Simulation summary

Calculations on the point defect V_Mg (q = 0) (site 2 of 3) in Mg3CdZn2S6 (R3m) (48-atom cell) with DFT-PBEsol (remark: doubtful: the moment doesn't fit the electron count, so bands are partly filled on this k-mesh) yield a calculated widest DOS gap near the Fermi level EF of 1.780 eV and a calculated HOMO-LUMO gap of 0.000 eV.

With DFT (LDA), we obtain for the point defect Ar_i (q = 0) in Ba4LaSn3O12 (Im-3m) (40-atom cell, from the pure elements) (remark: doubtful: it includes the strain energy of another functional's geometry) an E_form of 3.86 eV.

Calculations on CrPdP(10-10) (P-62m) (5.5 Å film) with DFT-PBEsol yield a magnetic moment per atom of 1.10 Bohr magnetons per atom.

With rMGGAC, we obtain for LaNiGe3 (I4mm) a calculated band gap of 0.00 eV.

Calculations on the point defect Lu_U in UV2 (Fd-3m) (1 in 8) with r2SCAN-L yield a density of states within about 0.4 eV of the Fermi energy of 1.774 states/eV per atom.

Calculations on the point defect Cl_O (site 3 of 4) in Cu3Nb2O8 (P-1) (12.5% Cl) with TASK (remark: not the ground state) yield a net μ_spin per cell of 2 μ_B and a largest local spin magnetic moment μ_spin of 0.572 μ_B.

Calculations on a sheet of CaC12 (P6/mmm) (1 layer) with HSE06+D3(BJ) (remark: doubtful) yield a work function Φ of 3.49 eV.

With DFT-PBEsol, we obtain for FePd3Cu(001) (Cmcm) (3.9 Å film) a nearest-neighbor distance averaged over all atoms of 2.494 Å, a slab thickness between the outermost nuclei of 2.097 Å and a minimum interatomic distance of 2.441 Å.

With MACE-MPA-0 (machine-learned potential), we obtain for CaPbO3(001) (Pnma) (5.7 Å film) a γ_surf of 0.85 J/m^2.

With DFT (r2SCAN), we obtain for the (110) surface of CoSn4 (I41/acd) (4.3 Å film) a density of states within about 0.2 eV of the Fermi energy of 0.591 states/eV per atom.

Calculations on the (010) surface of GaTaO4 (Pna21) (4.6 Å film) with DFT (r2SCAN) yield a nearest-neighbor distance averaged over all atoms of 1.853 Å, a slab thickness between the outermost nuclei of 4.495 Å and a minimum interatomic distance of 1.818 Å.

With SevenNet-0 (machine-learned potential), we obtain for As substituting for P (4-fold site) in ThCo2P2 (P4/nmm) (1 in 12) a substitution energy E_sub of 0.69 eV.